Calculated properties

Compound  System  Method  Remark  Shortest nonbonded H···Hf distance between adsorbate H and surface Hf [angstrom]  Maximum adsorption-induced Co–C bond length change [angstrom]  Largest change in d(C–C) from the free to the adsorbed molecule [angstrom]
CoCp2 adsorbed on fluorinated monoclinic HfO2(-111), with 18.3 F per nm²  coverage 0.76 per nm², intact  r²SCAN+rVV10  the surface is metastable, as it has a lower form; a bond of the surface opens  3.21  -0.098  0.022